First-principles data

HfSeTe (P3m1), sheet, 1 layer
functional: PBE
density of states within about 0.2 eV of the Fermi level: 0.211 states/eV per atom

CSi$_{3}$ (R3m), (11$\bar{2}$0) facet, 5.1 Å thick film
functional: PBEsol
density of states within about 0.2 eV of the Fermi level: 0.356 states/eV per atom

TaNbAsP (Imm2), (010) facet, 5.1 Å thick film
functional: PBE
density of states within about 0.2 eV of the Fermi level: 0.928 states/eV per atom

rock-salt TiN, (001) facet, 10.5 Å thick film
functional: PBEsol
density of states within about 0.2 eV of the Fermi level: 0.417 states/eV per atom

ZrPtGe$_{2}$ (Pmn2$_{1}$), (100) facet, 8.1 Å thick film
functional: LDA
density of states within about 0.2 eV of the Fermi level: 0.499 states/eV per atom

TiRuGe (P4/nmm), (001) facet, 18.2 Å thick film
functional: PBE
density of states within about 0.2 eV of the Fermi level: 0.442 states/eV per atom

FeB-type TiSi (Pnma), (001) facet, 7.4 Å thick film
functional: PBE
density of states within about 0.2 eV of the Fermi level: 1.040 states/eV per atom

TaMoCN (P$\bar{6}$m2), (11$\bar{2}$0) facet, 7.2 Å thick film
functional: r2SCAN
density of states within about 0.2 eV of the Fermi level: 0.336 states/eV per atom

Nb$_{2}$AsP (Imm2), (010) facet, 6.8 Å thick film
functional: LDA
density of states within about 0.2 eV of the Fermi level: 0.644 states/eV per atom

TiNbInC (P$\bar{6}$m2), (11$\bar{2}$0) facet, 7.9 Å thick film
functional: r2SCAN
density of states within about 0.2 eV of the Fermi level: 0.498 states/eV per atom

HfNbN2 (C2/m), (010) surface, 4.6 Å film
functional: PBE
density of states within about 0.2 eV of the Fermi level: 0.728 states/eV per atom

layered LiMoO$_{2}$ (R$\bar{3}$m), (11$\bar{2}$0) facet, 8.3 Å thick film
functional: PBE
density of states within about 0.2 eV of the Fermi level: 0.333 states/eV per atom